We ran DFT-PBEsol on the band of the skeletal bend at C bonded to three C and Ru (mixed with the antisymmetric Ru-C stretch of CH bonded to two C and Ru; one mode per cell) at the reacting site before the step O-H* + O-Ru(EtCp)* → (O)2Ru* + EtCpH (earlier: Ru(EtCp)(dmpd) binds at O-H and loses dmpd as Hdmpd; dmpd = 2,4-dimethylpentadienyl) on OH-terminated amorphous SiO2 (4.1 OH nm⁻²) (cell covering 1.5 square nanometres) (remark: not checked against measurements; one small patch, and a learned potential made the glass) and found that its IR intensity per cell with the field normal to the surface is 0.1 km/mol. We ran DFT-r2SCAN on a complex of a hydrogen interstitial defect and substitutional oxygen on the nitrogen site in wurtzite AlN (P6_3mc) (net spin moment: 0 μB for charge +2, 1 μB for charge +1, metastable defect configuration for charge +2) (remark: one charge is never the lowest (negative U); the pair isn't bound at some charges; one vibration describes it poorly; from an extrapolated curve; such values missed their lab check) and found that its HR factor, q = +1, starting at the q = +2 geometry is 39.